GFN1-xTB (tight binding) gives a neutral silicon-on-carbon antisite in SnSi<sub>3</sub>CGe<sub>3</sub> (R3m, #160) (supercell of 32 atoms) a N(E) within ~0.4 eV of E<sub>F</sub> of 0.181 states/eV per atom.
PBE predicts that Hf<sub>2</sub>VN<sub>3</sub> (P-3m1, #164) has a N(E) within ~0.4 eV of E<sub>F</sub> of 0.482 states/eV per atom.
r²SCAN gives a tin substitutional on arsenic in ZrCuSiAs (P4/nmm, #129) (substitution level 1/8) a N(E) within ~0.4 eV of E<sub>F</sub> of 0.196 states/eV per atom.
r²SCAN predicts that a neutral missing palladium atom in MnFePd<sub>6</sub> (Fm-3m, #225) (supercell of 32 atoms) has a N(E) within ~0.4 eV of E<sub>F</sub> of 0.638 states/eV per atom, a spin polarization near E<sub>F</sub> of -31.81 %, a net spin magnetic moment per cell of 36.75 μ_B and a largest atomic spin magnetic moment of 4.202 μ_B.
PBE+D3(BJ) gives a neutral missing selenium atom (site 2 of 3) in ordered PtS<sub>0.5</sub>Se<sub>1.5</sub> (P-3m1, #164) (supercell of 36 atoms) a N(E) within ~0.4 eV of E<sub>F</sub> of 0.256 states/eV per atom.
PBE predicts that LiMgZnMn<sub>3</sub>O<sub>8</sub> (R3m, #160) has a N(E) within ~0.4 eV of E<sub>F</sub> of 0.236 states/eV per atom, a spin polarization near E<sub>F</sub> of -77.41 % and a largest atomic spin magnetic moment of 2.447 μ_B.
PBE predicts that Mn<sub>2</sub>Fe<sub>5</sub>Co (C2/m, #12) has a N(E) within ~0.4 eV of E<sub>F</sub> of 1.138 states/eV per atom, a spin polarization near E<sub>F</sub> of 37.18 % and a largest atomic spin magnetic moment of 2.299 μ_B.
PBE predicts that Al substituting for Sn in IrSn2 (Fm-3m) (1 in 16) has a N(E) within ~0.4 eV of E<sub>F</sub> of 0.449 states/eV per atom.
PBEsol predicts that Zr<sub>2</sub>Ta<sub>5</sub>C<sub>7</sub> (C2/m, #12) has a N(E) within ~0.4 eV of E<sub>F</sub> of 0.291 states/eV per atom.
PBE+D3(BJ) gives a neutral missing molybdenum atom in TaMoS<sub>2</sub>Te<sub>2</sub> (P-6m2, #187) (supercell of 24 atoms) a N(E) within ~0.4 eV of E<sub>F</sub> of 0.836 states/eV per atom.
TPSS predicts that NaYAsBr (P4/mmm) has a N(E) within ~0.4 eV of E<sub>F</sub> of 0.031 states/eV per atom.
PBEsol predicts that a chromium substitutional on vanadium in rutile VO<sub>2</sub> (Cr doping level: 25%) has a N(E) within ~0.4 eV of E<sub>F</sub> of 0.460 states/eV per atom, a spin polarization near E<sub>F</sub> of 75.67 %, a net spin magnetic moment per cell of 5.01 μ_B and a largest atomic spin magnetic moment of 2.501 μ_B.
PBE gives Na5C3N6 (Im-3m) (remark: doubtful) a N(E) within ~0.4 eV of E<sub>F</sub> of 0.363 states/eV per atom.
r2SCAN+rVV10 gives a neutral As-on-P antisite in Ga3PAsSb (P3m1) (24-atom cell) a N(E) within ~0.4 eV of E<sub>F</sub> of 0.024 states/eV per atom.
PBEsol predicts that a neutral Ta vacancy in cubic perovskite SrTaO3 (Pm-3m) (40-atom cell) (remark: doubtful) has a N(E) within ~0.4 eV of E<sub>F</sub> of 0.140 states/eV per atom.
PBEsol gives a germanium substitutional on aluminum (site 2 of 2) in ordered Ga<sub>0.25</sub>Al<sub>0.75</sub>As (P-3m1, #164) (substitution level 1/12) a N(E) within ~0.4 eV of E<sub>F</sub> of 0.316 states/eV per atom.